Simulation summary

Hg<sub>2</sub>BeTe<sub>3</sub> (mercury beryllium telluride) (Cmc2<sub>1</sub>, #36) | r2SCAN+rVV10 | hydrogenic donor binding energy 4.3 meV | a<sub>B</sub>* of a hydrogen-like donor 105.2 Å | static permittivity ε<sub>s</sub> in the screened Coulomb potential of a point charge 15.9